According to r2SCAN+rVV10, one H2O molecule in amorphous As2Se3 (remark: not checked against measurements; a learned potential made the glass) has a solution energy at the most stable site (relative to the free gas, negative if bound, median of 5 cells) of -0.60 eV and a zero-point-corrected solution energy at the lowest-energy site (gas-phase reference, negative when bound, median over 5 cells) of -0.53 eV. At the PBE0-D3(BJ) on r2SCAN+rVV10 geometries level, one N2 molecule in amorphous-phase HfAl$_{2}$O$_{5}$ (remark: not checked against measurements; a learned potential made the glass; for the intact gas, which may also react with the glass; in some cells counted from a lower form of the glass) shows a solution energy at the most stable site (relative to the free gas, negative if bound, median of 5 cells) of 0.97 eV.